Computed values

Q: What does PBEsol ΔSCF on r2SCAN geometries give for the H interstitial (H_i) in 2H-molybdenum disulfide (2H polytype, at the measured lattice, charge +1, atom: Mo with 6 S at 2.37 to 2.42 Å, 3.4 Å from the defect) (remark: such values missed their lab check, which had only other elements)?
A: The Mo 3d BE shift vs. pristine crystal is 0.44 eV.